DFT results

* Cs2LiInCl6 [#166]: GGA-PBE energy of formation -1.73 eV per atom